In₂SnMoO₈ in Cmmm, (100) surface, thickness t = 10.0 Å
functional: DFT (PBEsol)
surface energy γ: 1.8 J/m²

CdZn₃S₄ in Cm, (010) surface, thickness t = 9.6 Å
functional: GAM
remark: doubtful: it includes the strain energy of another functional's geometry
surface energy γ: 0.3 J/m²

HgGaSbTe in R3m, (112̄0) surface, thickness t = 8.9 Å
functional: N12-SX
remark: doubtful: it includes the strain energy of another functional's geometry
surface energy γ: 0.2 J/m²

V9Cu in Cmmm, (010) surface, 5.9 Å film
functional: HSE06 hybrid DFT
remark: doubtful: it includes the strain energy of another functional's geometry
surface energy γ: 2.6 J/m²

NaInSi₂O₆ in C2/c, (001) surface, thickness t = 7.7 Å
functional: r2SCAN meta-GGA
surface energy γ: 1.4 J/m²

CaAu₃Zn₃ in P6₃/m, (0001) surface, thickness t = 10.5 Å
functional: r2SCAN meta-GGA
surface energy γ: 0.8 J/m²

Ba₅P₄ in Cmce, (001) surface, thickness t = 4.2 Å
functional: r2SCAN meta-GGA
surface energy γ: 0.5 J/m²

Ba₂Bi₂O₂Te₃ in C2/m, (010) surface, thickness t = 8.7 Å
functional: HSE06 hybrid DFT
remark: doubtful: it includes the strain energy of another functional's geometry
surface energy γ: 0.4 J/m²

Ti2Nb2CN3 in C2/m, (010) surface, 6.1 Å film
functional: DFT (PBEsol)
surface energy γ: 2.9 J/m²

BaCu₄P₂ in R3̄m, (101̄1) surface, thickness t = 3.4 Å
functional: HSE06 hybrid DFT
remark: doubtful: it includes the strain energy of another functional's geometry
surface energy γ: 1.0 J/m²

MgLaSc₂Pd₄ in R3̄m, (112̄0) surface, thickness t = 11.4 Å
functional: HSE03
remark: doubtful: it includes the strain energy of another functional's geometry
surface energy γ: 1.1 J/m²

Co₈Si in I4/mmm, (110) surface, thickness t = 15.6 Å
functional: DFT (PBEsol)
surface energy γ: 3.1 J/m²

TiCoAgAl in P4mm, (110) surface, 12.1 Å film
functional: HSE06 hybrid DFT
remark: doubtful: it includes the strain energy of another functional's geometry
surface energy γ: 1.3 J/m²

ZnBi2O4 in C2/m, (010) surface, 6.8 Å film
functional: HSE06 hybrid DFT
surface energy γ: 0.5 J/m²

InSn₃Bi in P2₁/m, (001) surface, thickness t = 8.7 Å
functional: HSE12s+SOC
remark: doubtful: it includes the strain energy of another functional's geometry
surface energy γ: 0.3 J/m²

SrPd₂Sb₂ in P4/nmm, (100) surface, thickness t = 6.9 Å
functional: MS-B86bl
remark: doubtful: it includes the strain energy of another functional's geometry
surface energy γ: 0.7 J/m²